Calculations on a Ga atom (bonded to 6 O at 1.86 to 2.17 Å) in amorphous In-Ga oxide (In:Ga = 2:1) (defect-free, quenched sample 8) with HSE06 on r2SCAN geometries (remark: such values missed their lab check; a learned potential made the glass) yield a ⁷¹Ga C_Q of -27.1 MHz.